First-principles data

Crystal, Space group, Case, Method, Result
Ti₄InN₃, "P6₃/mmc, no. 194", "O_N defect (site 1 of 2), 4.17% O", vdW-DF3-opt1, calculated HOMO-LUMO energy gap ΔE_HL 0.000 eV
MnGe₄Se₅, "I4, no. 79", "(110) surface, 12.3 Å film", SevenNet-l3i5 (machine-learned potential), surface energy per unit area 0.11 J m⁻²